First-principles data

1. TaHF⁻ + F dissociation channel of electron attachment to an isolated TaHF2 molecule: CCSD(T)//ωB97X-D3(BJ) (remark: not checked against measurements; a ground state's spin is unsure) thermochemical onset at 0 K 5.72 eV
2. gas-phase ion-pair formation e⁻ + GaMe(NiPr2) → Ga(NiPr2)⁺ + CH3⁻ + e⁻: ωB97M-V//ωB97X-D3(BJ) (remark: not checked against measurements) thermochemical onset at 0 K 8.05 eV